Simulation summary

| compound | system | functional | remark | result |
|---|---|---|---|---|
| non-crystalline InGaZnO4 formed by cooling at 270 kelvin per picosecond | Zn atom (bonded to 4 O; 3.84 Å from the defect) at interstitial H (charge -1; as a hydroxyl; nearest metals Ga at 2.5 Å, In at 2.7 Å, Zn at 3.0 Å, In at 3.4 Å and In at 3.5 Å) | r2SCAN | not checked against measurements; a learned potential made the glass; it may ionize in a larger cell; metals trap two of the electrons, and in HSE06 such forms are almost never as stable as charge +1; without the cell's charged background, about 0.2 eV higher per unit of positive charge; with the core hole its sign may differ | Zn 1s binding energy shift without final-state effects, relative to the Zn average in the defect-free film -0.14 eV; initial-state ΔBE(Zn 1s) vs. the same atom without the defect 0.04 eV |
| amorphous InZnO_x (In/Zn = 1/1) | Zn atom (neighbours O at 1.95, 2.00, 2.01 and 2.05 Å; nearest metal In at 3.00 Å), defect-free, quenched sample 2 | r2SCAN | not checked against measurements; a learned potential made the glass | Zn 1s binding energy shift without final-state effects, relative to the Zn average in the defect-free film 0.24 eV |
| amorphous Ga-Zn oxide (Ga:Zn = 1:1) | Zn atom (bonded to 4 O; 3.25 Å from the defect) at interstitial H (charge -1; as H on metal; nearest metals Zn at 1.6 Å, Ga at 2.6 Å, Zn at 2.6 Å, Zn at 3.0 Å and Ga at 3.1 Å) | r2SCAN | not checked against measurements; a learned potential made the glass; usually not the lowest form at this charge; without the cell's charged background, about 0.2 eV higher per unit of positive charge; with the core hole its sign may differ | Zn 1s binding energy shift without final-state effects, relative to the Zn average in the defect-free film 0.38 eV; initial-state ΔBE(Zn 1s) vs. the same atom without the defect 0.04 eV |
| non-crystalline In–Ga–Zn oxide with [In]:[Ga]:[Zn] = 3:1:2 | Zn atom (bonded to 4 O; 3.94 Å from the defect) at interstitial H (charge -1; as a hydroxyl; nearest metals Ga at 2.3 Å, In at 2.7 Å, In at 2.7 Å, Zn at 3.1 Å and In at 3.2 Å) | r2SCAN | not checked against measurements; a learned potential made the glass; metals trap two of the electrons, and in HSE06 such forms are almost never as stable as charge +1; includes a lasting rearrangement of the glass; without the cell's charged background, about 0.2 eV higher per unit of positive charge; with the core hole its sign may differ | Zn 1s binding energy shift without final-state effects, relative to the Zn average in the defect-free film 0.48 eV; initial-state ΔBE(Zn 1s) vs. the same atom without the defect 0.12 eV |
| non-crystalline In–Ga–Zn oxide with [In]:[Ga]:[Zn] = 2:3:1 | Zn atom (bonded to 4 O; 2.24 Å from the defect) at an O vacancy holding one H (charge +1; as H on metal; the missing O was bonded to 1 In, 2 Ga and 1 Zn; nearest metals Ga at 2.0 Å, Ga at 2.2 Å, Zn at 2.2 Å, In at 2.6 Å and Ga at 2.9 Å) | r2SCAN | not checked against measurements; a learned potential made the glass; includes a lasting rearrangement of the glass; without the cell's charged background, about 0.2 eV higher per unit of positive charge; with the core hole its sign may differ | Zn 1s binding energy shift without final-state effects, relative to the Zn average in the defect-free film 0.69 eV; initial-state ΔBE(Zn 1s) vs. the same atom without the defect 0.29 eV |
| amorphous In-Ga-Zn oxide (In:Ga:Zn = 2:1:1) | Zn atom (bonded to 4 O; 3.77 Å from the defect) at an O vacancy holding one H (charge +1; as H on metal; the missing O was bonded to 2 In and 1 Ga; nearest metals In at 2.1 Å, In at 2.4 Å, Zn at 2.6 Å, Ga at 2.7 Å and Zn at 3.1 Å) | r2SCAN | not checked against measurements; a learned potential made the glass; without the cell's charged background, about 0.2 eV higher per unit of positive charge; with the core hole its sign may differ | Zn 1s binding energy shift without final-state effects, relative to the Zn average in the defect-free film -0.07 eV; initial-state ΔBE(Zn 1s) vs. the same atom without the defect -0.07 eV |
| amorphous In-Ga-Zn oxide (In:Ga:Zn = 1:1:4) | Zn atom (bonded to 4 O; 3.32 Å from the defect) at an O vacancy holding two H (charge +2; as one H on metal and a hydroxyl; the missing O was bonded to 4 Zn; nearest metals Zn at 2.0 Å, Zn at 2.3 Å, Zn at 2.3 Å, Zn at 2.3 Å and Zn at 3.5 Å) | r2SCAN | not checked against measurements; a learned potential made the glass; without the cell's charged background, about 0.2 eV higher per unit of positive charge; with the core hole its sign may differ | Zn 1s binding energy shift without final-state effects, relative to the Zn average in the defect-free film -0.19 eV; initial-state ΔBE(Zn 1s) vs. the same atom without the defect -0.07 eV |
| amorphous InZnO_x (In/Zn = 2/1) | Zn atom (bonded to 4 O; to 5 O without the defect; 3.89 Å from the defect) at an O vacancy holding one H (charge +1; as H on metal; the missing O was bonded to 3 In; nearest metals In at 1.8 Å, In at 2.1 Å, In at 3.5 Å, In at 3.6 Å and In at 3.6 Å) | r2SCAN | not checked against measurements; a learned potential made the glass; includes a lasting rearrangement of the glass; without the cell's charged background, about 0.2 eV higher per unit of positive charge; with the core hole its sign may differ | Zn 1s binding energy shift without final-state effects, relative to the Zn average in the defect-free film -0.31 eV; initial-state ΔBE(Zn 1s) vs. the same atom without the defect 0.18 eV |
| amorphous InZnO_x (In/Zn = 1/3) | Zn atom (bonded to 4 O; 3.00 Å from the defect) at an O vacancy holding one H (charge -1; as H on metal; the missing O was bonded to 3 In and 1 Zn; nearest metals In at 1.7 Å, Zn at 2.0 Å, Zn at 2.2 Å, Zn at 2.7 Å and Zn at 3.0 Å) | r2SCAN | not checked against measurements; a learned potential made the glass; it may ionize in a larger cell; metals trap two of the electrons, and in HSE06 such forms are almost never as stable as charge +1; without the cell's charged background, about 0.2 eV higher per unit of positive charge; with the core hole its sign may differ | Zn 1s binding energy shift without final-state effects, relative to the Zn average in the defect-free film 0.25 eV; initial-state ΔBE(Zn 1s) vs. the same atom without the defect 0.18 eV |
| non-crystalline In–Ga–Zn oxide with [In]:[Ga]:[Zn] = 1:2:1 | Zn atom (bonded to 4 O; to 5 O without the defect; 2.51 Å from the defect) at an O vacancy holding one H (charge -1; as H on metal; the missing O was bonded to 1 In, 2 Ga and 1 Zn; nearest metals Ga at 1.8 Å, In at 2.0 Å, In at 2.2 Å, Zn at 2.5 Å and In at 3.2 Å) | r2SCAN | not checked against measurements; a learned potential made the glass; the structure isn't a minimum in HSE06; metals trap two of the electrons, and in HSE06 such forms are almost never as stable as charge +1; without the cell's charged background, about 0.2 eV higher per unit of positive charge; with the core hole its sign may differ | Zn 1s binding energy shift without final-state effects, relative to the Zn average in the defect-free film 0.00 eV; initial-state ΔBE(Zn 1s) vs. the same atom without the defect -0.28 eV |
| non-crystalline In–Ga–Zn oxide with [In]:[Ga]:[Zn] = 4:1:1 | Zn atom (bonded to 4 O; 3.36 Å from the defect) at interstitial H (charge -1; as H on metal; nearest metals In at 1.9 Å, In at 2.1 Å, In at 2.9 Å, In at 3.0 Å and Zn at 3.4 Å) | r2SCAN | not checked against measurements; a learned potential made the glass; usually not the lowest form at this charge; without the cell's charged background, about 0.2 eV higher per unit of positive charge; with the core hole its sign may differ | Zn 1s binding energy shift without final-state effects, relative to the Zn average in the defect-free film 0.27 eV; initial-state ΔBE(Zn 1s) vs. the same atom without the defect 0.01 eV |
| amorphous GaZnO_x (Ga/Zn = 1/5) | Zn atom (bonded to 4 O; 2.44 Å from the defect) at interstitial H (charge -1; as a hydroxyl; nearest metals Zn at 2.4 Å, Zn at 2.4 Å, Zn at 2.4 Å, Ga at 2.9 Å and Zn at 2.9 Å) | r2SCAN | not checked against measurements; a learned potential made the glass; metals trap two of the electrons, and in HSE06 such forms are almost never as stable as charge +1; without the cell's charged background, about 0.2 eV higher per unit of positive charge; with the core hole its sign may differ | Zn 1s binding energy shift without final-state effects, relative to the Zn average in the defect-free film 0.37 eV; initial-state ΔBE(Zn 1s) vs. the same atom without the defect 0.52 eV |
| non-crystalline In–Ga–Zn oxide with [In]:[Ga]:[Zn] = 1:1:2 | Zn atom (bonded to 4 O; 3.91 Å from the defect) at an O vacancy holding two H (charge 0; as two H on metals; the missing O was bonded to 2 In and 2 Zn; nearest metals Zn at 2.1 Å, Zn at 2.2 Å, In at 2.2 Å, In at 2.5 Å and Zn at 3.5 Å) | r2SCAN | not checked against measurements; a learned potential made the glass; with the core hole its sign may differ | Zn 1s binding energy shift without final-state effects, relative to the Zn average in the defect-free film -0.12 eV; initial-state ΔBE(Zn 1s) vs. the same atom without the defect 0.12 eV |
| non-crystalline In–Ga–Zn oxide with [In]:[Ga]:[Zn] = 2:2:1 | Zn atom (bonded to 4 O; 2.70 Å from the defect) at interstitial H (charge -1; as a hydroxyl; nearest metals Ga at 2.7 Å, Zn at 2.7 Å, In at 2.9 Å, In at 2.9 Å and In at 3.1 Å) | r2SCAN | not checked against measurements; a learned potential made the glass; metals trap two of the electrons, and in HSE06 such forms are almost never as stable as charge +1; without the cell's charged background, about 0.2 eV higher per unit of positive charge; with the core hole its sign may differ | Zn 1s binding energy shift without final-state effects, relative to the Zn average in the defect-free film 0.39 eV; initial-state ΔBE(Zn 1s) vs. the same atom without the defect 0.03 eV |
| non-crystalline In–Ga–Zn oxide with [In]:[Ga]:[Zn] = 5:1:6 | Zn atom (bonded to 5 O; 2.54 Å from the defect) at interstitial H (charge -1; as H on metal; nearest metals In at 1.8 Å, Zn at 2.2 Å, Zn at 2.5 Å, Zn at 3.2 Å and In at 3.3 Å) | r2SCAN | not checked against measurements; a learned potential made the glass; usually not the lowest form at this charge; without the cell's charged background, about 0.2 eV higher per unit of positive charge; with the core hole its sign may differ | Zn 1s binding energy shift without final-state effects, relative to the Zn average in the defect-free film -0.27 eV; initial-state ΔBE(Zn 1s) vs. the same atom without the defect -0.07 eV |
| amorphous In-Ga-Zn oxide (In:Ga:Zn = 1:3:6) | Zn atom (bonded to 4 O; 2.40 Å from the defect) at interstitial H (charge -1; as a hydroxyl; nearest metals Ga at 2.3 Å, Zn at 2.4 Å, Zn at 2.7 Å, Zn at 2.8 Å and In at 3.0 Å) | r2SCAN | not checked against measurements; a learned potential made the glass; metals trap two of the electrons, and in HSE06 such forms are almost never as stable as charge +1; without the cell's charged background, about 0.2 eV higher per unit of positive charge; with the core hole its sign may differ | Zn 1s binding energy shift without final-state effects, relative to the Zn average in the defect-free film 0.26 eV; initial-state ΔBE(Zn 1s) vs. the same atom without the defect 0.58 eV |